First-principles data

tetragonal La-Hf-Pd compound LaHf<sub>2</sub>Pd<sub>9</sub> (space group P4/mmm, #123), neutral antisite hafnium on the palladium sublattice (site 3 of 4), 24-atom supercell
functional: optPBE-vdW
average DOS within approximately ±0.4 eV of the Fermi level: 0.422 states/eV per atom

tetragonal ordered Mg<sub>0.25</sub>Zn<sub>0.75</sub>Pd (space group P4/mmm, #123)
functional: hybrid DFT (HSE06)
average DOS within approximately ±0.4 eV of the Fermi level: 0.216 states/eV per atom
polycrystalline shear modulus in the Voigt-Reuss-Hill approximation: 57.65 GPa
VRH Young's modulus: 151.0 GPa
elastic stiffness coefficient c<sub>11</sub>: 196.4 GPa
elastic stiffness coefficient c<sub>12</sub>: 95.56 GPa
elastic stiffness coefficient c<sub>13</sub>: 111.2 GPa

Rh7Pt5 (space group C2/m), Fe substituting for Rh (next to 5 Pt and 7 Rh), 1 in 21
functional: hybrid DFT (HSE06)
average DOS within approximately ±0.4 eV of the Fermi level: 0.596 states/eV per atom
spin polarisation in the vicinity of the Fermi level: -35.86 %
net spin magnetisation per cell: 39.61 Bohr magnetons
largest atomic spin magnetic moment: 3.685 Bohr magnetons

tetragonal LaIrRhSb<sub>2</sub> (lanthanum iridium rhodium antimonide) (space group P4/nmm, #129)
functional: hybrid DFT (HSE06)
average DOS within approximately ±0.4 eV of the Fermi level: 0.501 states/eV per atom